DFT results

Zn4AsPN6 [Cm]
functional: r2SCAN meta-GGA
min. optical phonon freq. at Γ (imag. as negative): 126.9 1/cm
mean electronic dielectric constant ε$_∞$: 5.354
static refractive index n(0) averaged over directions: 2.314

Ga$_2$GeTe [#122]
functional: r2SCAN-L
formation energy from the elements: -0.24 eV atom⁻¹

Al$_2$In$_3$P$_3$As$_2$ [#44], +2% biaxial strain in the (001) plane
functional: TASK
calculated energy gap: 1.82 eV

BaNa2SnS2Se2 [C2]
functional: PET-OMAD-S (machine-learned potential)
formation energy from the elements: -1.14 eV atom⁻¹

Be$_2$Cd$_2$MgTe$_5$ [#119], +2.25% shear strain between [001] and [110]
functional: DFT (PBEsol)
remark: without LO-TO splitting
highest Γ-point phonon frequency: 460 1/cm

In3AlN4 [Pm]
functional: MACE-MPA-0 (machine-learned potential)
min. optical phonon freq. at Γ (imag. as negative): 85.79 1/cm

PtV$_3$N [#221]
functional: DFT (PBEsol)
formation energy from the elements: -0.90 eV atom⁻¹

Bi$_2$PbSrCs$_2$ [#115]
functional: DFT (PBEsol)
remark: without LO-TO splitting
highest Γ-point phonon frequency: 126 1/cm

rock-salt ZnTe [Fm-3m]
functional: TM
density of electronic states g(E) within roughly 0.2 eV on either side of the Fermi level: 0.474 states/eV per atom

CuAuSrSi$_2$ [#119]
functional: MS0
calculated energy gap: 0.00 eV

Ir$_2$Nb [#139]
functional: BLYP
formation energy from the elements: -0.28 eV atom⁻¹

BeCd3Te4 [I-42m]
functional: AM05
calculated energy gap: 1.13 eV